Simulation summary

We ran scalar-relativistic ωB97M-V on the neon–niobium neutral-atom pair in isolation (lowest electronic state found, spin-unrestricted) (remark: unlike r2SCAN's) and found that its twice the total spin projection (2S_z) at 1.4 Å is 3, its twice the total spin projection (2S_z) at 1.5 Å is 3 and its twice the total spin projection (2S_z) at 1.6 Å is 3. When an isolated pair of neutral In and Cs atoms (lowest electronic state found, spin-unrestricted) is calculated with scalar-relativistic PBE0 (remark: unlike r2SCAN's), the twice the total spin projection (2S_z) at 0.6 Å is 2 and the twice the total spin projection (2S_z) at 0.7 Å is 4. When the titanium–iodine neutral-atom pair in isolation (lowest electronic state found, spin-unrestricted) is calculated with scalar-relativistic r2SCAN, the twice the total spin projection (2S_z) at 1.5 Å is 3, the twice the total spin projection (2S_z) at 1.6 Å is 1, the twice the total spin projection (2S_z) at 1.8 Å is 1, the twice the total spin projection (2S_z) at 2 Å is 3, the twice the total spin projection (2S_z) at 2.2 Å is 3 and the twice the total spin projection (2S_z) at 2.4 Å is 3. We ran scalar-relativistic MP2 on the zinc–osmium neutral-atom pair in isolation (lowest electronic state found, spin-unrestricted) (remark: unlike r2SCAN's) and found that its twice the total spin projection (2S_z) at 1.4 Å is 0.00 and its twice the total spin projection (2S_z) at 1.8 Å is 2. We ran scalar-relativistic ωB97M-V on the molybdenum–tellurium neutral-atom pair in isolation (lowest electronic state found, spin-unrestricted) (remark: unlike r2SCAN's) and found that its twice the total spin projection (2S_z) at 1.5 Å is 2, its twice the total spin projection (2S_z) at 1.6 Å is 2, its twice the total spin projection (2S_z) at 1.8 Å is 2 and its twice the total spin projection (2S_z) at 2 Å is 2. We ran scalar-relativistic r2SCAN on the rhodium–bismuth neutral-atom pair in isolation (lowest electronic state found, spin-unrestricted) (remark: spin-contaminated, so the true ground state's may differ) and found that its twice the total spin projection (2S_z) at 0.6 Å is 0.00. We ran scalar-relativistic Hartree-Fock on an isolated pair of neutral Xe and W atoms (lowest electronic state found, spin-unrestricted) (remark: unlike r2SCAN's) and found that its twice the total spin projection (2S_z) at 0.6 Å is 2, its twice the total spin projection (2S_z) at 1.3 Å is 4, its twice the total spin projection (2S_z) at 1.4 Å is 4 and its twice the total spin projection (2S_z) at 2 Å is 6. We ran scalar-relativistic r2SCAN on the arsenic–rhodium neutral-atom pair in isolation (lowest electronic state found, spin-unrestricted) and found that its twice the total spin projection (2S_z) at 0.7 Å is 2, its twice the total spin projection (2S_z) at 0.8 Å is 2, its twice the total spin projection (2S_z) at 0.9 Å is 2, its twice the total spin projection (2S_z) at 1 Å is 2, its twice the total spin projection (2S_z) at 1.1 Å is 2 and its twice the total spin projection (2S_z) at 1.2 Å is 2. We ran scalar-relativistic r2SCAN on the argon–tantalum neutral-atom pair in isolation (lowest electronic state found, spin-unrestricted) and found that its twice the total spin projection (2S_z) at 2.2 Å is 5, its twice the total spin projection (2S_z) at 2.4 Å is 3, its twice the total spin projection (2S_z) at 2.6 Å is 3, its twice the total spin projection (2S_z) at 2.8 Å is 3, its twice the total spin projection (2S_z) at 3 Å is 3 and its twice the total spin projection (2S_z) at 3.25 Å is 3. When the barium–mercury neutral-atom pair in isolation (lowest electronic state found, spin-unrestricted) is calculated with scalar-relativistic r2SCAN (remark: spin-contaminated, so the true ground state's may differ), the twice the total spin projection (2S_z) at 3.25 Å is 0.00 and the twice the total spin projection (2S_z) at 3.5 Å is 0.00. When the hydrogen–gallium neutral-atom pair in isolation (lowest electronic state found, spin-unrestricted) is calculated with scalar-relativistic r2SCAN, the twice the total spin projection (2S_z) at 0.6 Å is 2, the twice the total spin projection (2S_z) at 0.7 Å is 0.00, the twice the total spin projection (2S_z) at 0.8 Å is 0.00, the twice the total spin projection (2S_z) at 0.9 Å is 0.00, the twice the total spin projection (2S_z) at 1 Å is 0.00 and the twice the total spin projection (2S_z) at 1.1 Å is 0.00. We ran scalar-relativistic ωB97M-V on the krypton–niobium neutral-atom pair in isolation (lowest electronic state found, spin-unrestricted) (remark: unlike r2SCAN's) and found that its twice the total spin projection (2S_z) at 0.6 Å is 1, its twice the total spin projection (2S_z) at 0.7 Å is 1, its twice the total spin projection (2S_z) at 1.6 Å is 3 and its twice the total spin projection (2S_z) at 1.8 Å is 3.